r2SCAN + spin-orbit coupling run on AsCaSbSrZn (Cmc2₁), p-type conduction (remark: The undoped crystal's own electrons and holes change the coefficient by 10 μV/K or more up to 10¹⁸ per cm³ at 900 K, and the second set's often at heavier doping and lower temperature too. Those values hang on the gap, and on giving electrons and holes the same relaxation time. r2SCAN usually makes a gap too narrow. HSE06 gives these bands a gap of 0.83 eV) finished: highest power factor normalised by the relaxation time at 300 K = 3.2 ×10¹⁰ W/(m K² s), highest power factor normalised by the relaxation time at 600 K = 10 ×10¹⁰ W/(m K² s), highest power factor normalised by the relaxation time at 900 K = 19 ×10¹⁰ W/(m K² s)
r2SCAN+rVV10 run on GaO₃Sb (R3̄), at a temperature of 600 K finished: 50% thermal conductivity accumulation frequency at 100 nm grain size = 64 cm-1, 90% thermal conductivity accumulation frequency at 100 nm grain size = 202 cm-1
r2SCAN+rVV10 run on RbGdSe2 (R-3m), at 600 K finished: lattice thermal conductivity = 1.6 W/(m·K), isotopically pure lattice thermal conductivity = 1.6 W/(m·K), lattice thermal conductivity of a polycrystal with 100 nm grains = 1.4 W/(m·K), thermal diffusivity due to phonons = 1.2 mm²/s, volumetric heat capacity at constant volume = 1.34 MJ/(m³ K), specific-heat-weighted anharmonic phonon linewidth in percent of frequency = 2.8
r2SCAN+rVV10 run on Bi₂Ca₂Mg (Cmc2₁) finished: u_rms(Ca) along a at 298 K = 0.116 angstrom, root mean square displacement (RMSD) of Ca along the crystallographic b axis at 298 K = 0.131 angstrom, √⟨u_c²⟩ of Ca at 298 K = 0.171 angstrom, u_rms(Mg) along a at 298 K = 0.110 angstrom, root mean square displacement (RMSD) of Mg along the crystallographic b axis at 298 K = 0.122 angstrom, √⟨u_c²⟩ of Mg at 298 K = 0.139 angstrom
DFT-HSE06 run on CaSc2O4 (Fd-3m) finished: optical permittivity ε_opt = 3.50, refractive index n = 1.87, optical birefringence = 0.000, normal-incidence reflectance below the band gap = 0.092, electronic part of the polarisability (αel) = 10.1 Å³ per formula unit
r2SCAN + spin-orbit coupling run on BaMg₃Sn₂ (C2/m) (remark: The undoped crystal's own electrons and holes change the coefficient by 10 μV/K or more up to 10²¹ per cm³ at 300 K, up to 10²¹ at 600 K and up to 10²¹ at 900 K, and the second set's often at heavier doping and lower temperature too. Those values hang on the overlap, and on giving electrons and holes the same relaxation time. r2SCAN can close a real gap. HSE06 gives these bands no gap) finished: undoped electrical conductivity normalised by relaxation time τ (third principal axis, 300 K) = 52 ×10¹⁸ per Ω m s, undoped electrical conductivity normalised by relaxation time τ (third principal axis, 600 K) = 50 ×10¹⁸ per Ω m s, undoped electrical conductivity normalised by relaxation time τ (third principal axis, 900 K) = 47 ×10¹⁸ per Ω m s
DFT-r2SCAN run on BeN₂Sn (Pna2₁), at a temperature of 600 K finished: 50% thermal conductivity accumulation frequency at 100 nm grain size = 98 cm-1, 90% thermal conductivity accumulation frequency at 100 nm grain size = 385 cm-1
HSE06 + spin-orbit coupling run on CaInF5 (C2/c), electrons finished: S at carrier concentration 1e+18 cm⁻³ and T = 900 K = -578 μV K⁻¹, S at carrier concentration 1e+19 cm⁻³ and T = 900 K = -381 μV K⁻¹, S at carrier concentration 1e+20 cm⁻³ and T = 900 K = -193 μV K⁻¹, S at carrier concentration 1e+21 cm⁻³ and T = 900 K = -60 μV K⁻¹
DFT-r2SCAN run on AgRhS2 (P21/m) finished: u_rms(Ag) along a at 298 K = 0.186 angstrom, root mean square displacement (RMSD) of Ag along the crystallographic b axis at 298 K = 0.225 angstrom, √⟨u_c²⟩ of Ag at 298 K = 0.089 angstrom, u_rms(Rh) along a at 298 K = 0.068 angstrom, root mean square displacement (RMSD) of Rh along the crystallographic b axis at 298 K = 0.065 angstrom, √⟨u_c²⟩ of Rh at 298 K = 0.070 angstrom
HSE06 + spin-orbit coupling run on SbS (P-3m1) finished: Seebeck coefficient S (undoped, DOS scattering, 300 K) = -152 μV K⁻¹, Seebeck coefficient S (undoped, DOS scattering, 600 K) = -103 μV K⁻¹, Seebeck coefficient S (undoped, DOS scattering, 900 K) = -77 μV K⁻¹
r2SCAN+U+rVV10 run on Br₃FeH₄N (P1) finished: lattice vibrational free energy at 50 K = 159 meV per atom, lattice vibrational free energy at 100 K = 155 meV per atom, lattice vibrational free energy at 200 K = 138 meV per atom, lattice vibrational free energy at 298 K = 114 meV per atom, lattice vibrational free energy at 600 K = 8 meV per atom, lattice vibrational free energy at 1000 K = -176 meV per atom
r2SCAN + spin-orbit coupling run on C14H26N2O12Zn (P-1), electrons (remark: The electrons are so heavy that they may hop rather than move in bands, which the calculation assumes) finished: S at carrier concentration 1e+18 cm⁻³ and T = 600 K = -731 μV K⁻¹, S at carrier concentration 1e+19 cm⁻³ and T = 600 K = -532 μV K⁻¹, S at carrier concentration 1e+20 cm⁻³ and T = 600 K = -333 μV K⁻¹, S at carrier concentration 1e+21 cm⁻³ and T = 600 K = -119 μV K⁻¹